DFT results

Compound	Space group	System	Functional	Electron affinity [eV]
(11-20)-oriented Zn4S3Se surface	P3m1, no. 156	7.7 Å thick film	revPBE	3.33